Computed values

1. ordered W₀.₅Mo₀.₅Se₀.₅S₁.₅ (P3m1), 300 K: r2SCAN+rVV10 median free path (heat carriers) 250 nm, median speed (heat carriers) 3.0 km/s, median lifetime (heat carriers) 55 ps
2. Zn₂P₂S₆ (C2/m), 300 K: r2SCAN+rVV10 median free path (heat carriers) 35 nm, median speed (heat carriers) 2.8 km/s, median lifetime (heat carriers) 8.6 ps
3. V2C (Pbcn), at 300 K: DFT (r2SCAN) median free path (heat carriers) 83 nm, median speed (heat carriers) 3.4 km/s, median lifetime (heat carriers) 30 ps
4. ZrGeO₄ (I4₁/amd), 600 K: DFT (r2SCAN) median free path (heat carriers) 14 nm, median speed (heat carriers) 3.7 km/s, median lifetime (heat carriers) 3.7 ps
5. Ba2SrTeO6 (R-3), at 300 K: DFT (r2SCAN) median free path (heat carriers) 1.4 nm, median speed (heat carriers) 1.8 km/s, median lifetime (heat carriers) 0.89 ps
6. Cs₂PbCl₆ (Fm3̄m), 300 K: r2SCAN+rVV10 median free path (heat carriers) 9.1 nm, median speed (heat carriers) 1.3 km/s, median lifetime (heat carriers) 6.0 ps
7. SrNiTeO₆ (P312), 600 K: r2SCAN+U median free path (heat carriers) 14 nm, median speed (heat carriers) 2.9 km/s, median lifetime (heat carriers) 5.4 ps
8. Pt2SnSe6 (C2/m), at 300 K: r2SCAN+rVV10 median free path (heat carriers) 92 nm, median speed (heat carriers) 2.3 km/s, median lifetime (heat carriers) 35 ps